Compound & Symmetry & System & Method & E_surf [J/m2] \\
\hline
GaHf₂Zn₂(100) surface & P4/mbm & 6.4 Å thick film & r2SCAN meta-GGA & 1.80 \\